{"compound": "NiAs-type PV", "space_group": "P6_3/mmc", "method": "r2SCAN", "modulus of elasticity in shear [GPa]": 110, "tensile modulus [GPa]": 255}
{"compound": "monoclinic CrF2", "space_group": "P2_1/c", "method": "r2SCAN+U", "maximum on-site magnetic moment [μB]": 3.12, "magnetisation μ0M [T]": 1.19, "energy of the lowest non-ferromagnetic order relative to the ferromagnetic state [meV per magnetic atom]": 2, "experiment": "ordered moment 4 μB (distorted rutile, for Cr)"}
{"compound": "ilmenite-type CuO3V", "space_group": "R-3", "method": "r2SCAN+U", "calculated electronic band gap [eV]": 1.07}
{"compound": "triclinic Ca4HfO20Si4Ti3", "space_group": "P-1", "system": "gap: G0W0, wavelength: 266, thickness: 500", "method": "an independent-particle absorption spectrum (r2SCAN, shifted to G0W0's gap)", "calculated blueshift of the optical absorption onset from the electronic band gap [eV]": 0.12, "n at 266 nm": 2.06, "Δn at 266 nm": 0.241}